Calculated properties

## CoGa4IrSc2 (space group Amm2), +2% (001) biaxial strain
DFT-r2SCAN results
remark: doubtful: the average over energy may be far from the value at the Fermi level itself, and can even change the other way
density of states within about 0.2 eV of the Fermi level: 0.609 states/eV per atom

## Cu3Ni7 (space group C2/m)
DFT-PBEsol results
lattice constant a: 12.57 Å
lattice constant b: 3.489 Å
lattice constant c: 4.942 Å
density: 9.394 g/cm³
mean distance to the nearest neighbour: 2.453 Å
β of the conventional cell: 101.2 °